{"formula": "hydrogenated amorphous SiCN with 21 atomic percent hydrogen (simulated as Si46N32C26H28)", "case": "reaction Si-H + H2 → Si-H + H2 of one molecule with one Si-H bond, at one 1.46 Å bond picked for a low product, with the attacked Si bonded to 1 H, 2 N and 1 C, and the leaving H to 1 Si, with the molecule beside it, before it reacts", "xc": "r²SCAN+rVV10", "remark": "the glass is a bond-switching model", "net atomic charge on the attacked Si (Bader) [e]": 2.92, "Bader charge on the leaving H atom [e]": -0.67, "Bader charge q of the attacking H from the incoming molecule [e]": 0.00, "Bader charge on the transferred H atom [e]": -0.01}
{"formula": "non-crystalline TiSi2O6", "case": "reaction Si-O + NH3 → Si-NH2 + H-O of one molecule with one Si-O bond, single representative site in the absence of the molecule, bond length 1.61 Å, bond angle 134° at O, nearest neighbors 4 O for the attacked Si and 2 Si for the leaving O", "xc": "r²SCAN+rVV10", "remark": "a learned potential made the glass", "net atomic charge on the attacked Si (Bader) [e]": 3.25, "Bader charge on the leaving O atom [e]": -1.62}
{"formula": "amorphous Si2N2O", "case": "reaction Si-N + HCl → Si-Cl + H-N of one molecule with one Si-N bond, at one 1.72 Å bond picked for a low transition state, with the attacked Si bonded to 1 O and 3 N, and the leaving N to 3 Si at angles of 87° and 122° to the bond, with the molecule beside it, before it reacts", "xc": "r²SCAN+rVV10", "remark": "a learned potential made the glass", "net atomic charge on the attacked Si (Bader) [e]": 3.13, "Bader charge on the leaving N atom [e]": -2.26, "q_Bader(Cl of the molecule) [e]": -0.38, "Bader charge on the transferred H atom [e]": 0.32}
{"formula": "hydrogenated amorphous silicon, with 10% H (modelled as H12Si108)", "case": "reaction Si-H + H2S → Si-SH + H2 of one molecule with one Si-H bond, at one 1.5 Å bond picked for a low product, with the attacked Si bonded to 1 H and 3 Si, and the leaving H to 1 Si, with the molecule beside it, before it reacts", "xc": "r²SCAN+rVV10", "remark": "a learned potential made the glass; other bonds change too", "net atomic charge on the attacked Si (Bader) [e]": 0.61, "Bader charge on the leaving H atom [e]": -0.64, "q_Bader(S of the molecule) [e]": -0.07, "Bader charge on the transferred H atom [e]": 0.04}
{"formula": "a-SiO_x with x = 1.75 (simulation cell: Si40O70)", "case": "reaction Si-Si + HBr → Si-Br + H-Si of one molecule with one Si-Si bond, reactant complex, at a typical 2.38 Å Si–Si bond, attacked Si bonded to 3 O and 1 Si, leaving Si to 3 O and 1 Si at 107°, 108° and 118° to the bond", "xc": "r²SCAN+rVV10", "remark": "the glass is a bond-switching model", "net atomic charge on the attacked Si (Bader) [e]": 2.39, "Bader charge on the leaving Si atom [e]": 2.53, "q_Bader(Br of the molecule) [e]": -0.25, "Bader charge on the transferred H atom [e]": 0.26}
{"formula": "organosilicate glass (SiCOH) with CH3/Si = 1/3 (Si30C10O55H30 model)", "case": "reaction Si-O + HBr → Si-Br + H-O of one molecule with one Si-O bond, pre-reaction complex at a representative 1.61 Å Si–O bond, attacked Si coordinated by 4 O, leaving O by 2 Si at 138° to that bond", "xc": "r²SCAN+rVV10", "remark": "the glass is a bond-switching model", "net atomic charge on the attacked Si (Bader) [e]": 3.26, "Bader charge on the leaving O atom [e]": -1.64, "q_Bader(Br of the molecule) [e]": -0.20, "Bader charge on the transferred H atom [e]": 0.19}
{"formula": "amorphous ZrSiO4", "case": "reaction Si-O + NH3 → Si-NH2 + H-O of one molecule with one Si-O bond, at one 1.64 Å bond picked for a low transition state, with the attacked Si bonded to 4 O, and the leaving O to 1 Si and 2 Zr at angles of 100° and 137° to the bond, in the product", "xc": "r²SCAN+rVV10", "remark": "a learned potential made the glass; other bonds change too", "net atomic charge on the attacked Si (Bader) [e]": 3.19, "Bader charge on the leaving O atom [e]": -1.31, "q_Bader(N of the molecule) [e]": -1.66, "Bader charge on the transferred H atom [e]": 0.64}